{"compound": "BiMnO(PO4)", "space_group": "P-1", "method": "r2SCAN+U shifted to the HSE06 gap", "refractive index at 589 nm normal to the ab plane": 1.94, "RI at 589 nm (vibration direction 40° from b)": 1.98, "real part of the refractive index at 589 nm with the electric field 48° off the a axis": 2.01}
{"compound": "tetragonal KCaHF2", "space_group": "P4/mmm, tetragonal", "method": "r2SCAN shifted to the HSE06 gap", "n(E ⊥ c) at 589 nm": 1.50, "refractive index for 589 nm light polarised parallel to the c-axis": 1.51}
{"compound": "rhombohedral NaCa3OsO6", "space_group": "R-3c, rhombohedral", "method": "r2SCAN shifted to the HSE06 gap", "n(E ⊥ c) at 589 nm": 2.21, "refractive index for 589 nm light polarised parallel to the c-axis": 2.18}
{"compound": "orthorhombic Sr3LaMnCrO8", "space_group": "Amm2, orthorhombic", "method": "r2SCAN+U shifted to the HSE06 gap", "refractive index n along [100] at λ = 589 nm": 2.15, "refractive index along the b axis at 589 nm": 2.15, "refractive index for 589 nm light polarised parallel to the c-axis": 2.18}